First-principles data

TaIrSi (F-43m) | GGA-PBEsol | lowest zone-center optical phonon frequency (negative if imaginary): 201.6 cm^-1 | average electronic part of the relative permittivity: 17.87 | isotropically averaged refractive index n(λ → ∞): 4.228 | birefringence Δn (ne − no): 0.000